Computed values

## MnSb2O6Te (C2/c)
r2SCAN+U results
magnetic moment per atom: 0.0 μB per atom

## Rb2Sc2PaTe6 (C2/m)
r2SCAN+rVV10 results
width of the fully spin-polarized energy window below the VBM: 0.76 eV
CBM offset between the two spin channels: 0.08 eV

## BaPtTaO6 (P312)
DFT (r2SCAN) results
mean atomic spin moment of platinum including its induced spin density: 0.99 μB

## Sc3NiPd2Ga3 (P-62m)
DFT (r2SCAN) results
11 component of the elastic stiffness tensor in Voigt notation: 183 GPa
12 component of the elastic stiffness tensor in Voigt notation: 87.5 GPa
13 component of the elastic stiffness tensor in Voigt notation: 105 GPa
33 component of the elastic stiffness tensor in Voigt notation: 126 GPa
44 component of the elastic stiffness tensor in Voigt notation: 52.7 GPa

## Tm2Te4O11 (C2/c)
DFT (r2SCAN) results
per-atom electron population of the occupied Tm(5d) states: 1.1
VBM-referenced center of mass of the occupied Tm 5d partial DOS: -3.44 eV
per-atom electron population of the occupied Te(5s) states: 1.3
VBM-referenced center of mass of the occupied Te 5s partial DOS: -8.12 eV
per-atom electron population of the occupied Te(5p) states: 1.9
VBM-referenced center of mass of the occupied Te 5p partial DOS: -4.35 eV

## SrCaCoF7 (Pnma)
r2SCAN+U results
DOS effective mass m_d* of the conduction band: 27 mₑ
300 K effective density of conduction-band states N_C: 3.5e+21 cm⁻³
CB1–CB2 separation within the CBM spin channel: 0.00 eV
m_h*: 26 mₑ
DOS effective mass m*_DOS (holes): 19 mₑ
effective valence band density of states (300 K): 2.1e+21 cm⁻³

## CaSbO2Cl (Cmcm)
DFT (r2SCAN) results
formation energy from the elements: -2.3 eV/atom

## Ta4Fe3 (I4/mmm)
DFT (r2SCAN) results
magnetic moment per atom: 0.6 μB per atom